Computed values

Crystal & Space group & Functional & Remark & ΔH$_{mix}$ from the Im$\bar{3}$m end members Nb and Ti [meV atom⁻¹] \\
\hline
Ti3Nb & Fm-3m & PBE & doubtful: the cell and its end members may not have kept one structure & -5.831 \\